AgNO3 (R3c) by r2SCAN shifted to the HSE06 gap => n⊥c (λ = 589 nm) 2.03, refractive index nc at 589 nm 1.63; vs experiment: AgNO3 (Pbca): refractive index 1.729 (at 589 nm), refractive index 1.744 (293 K)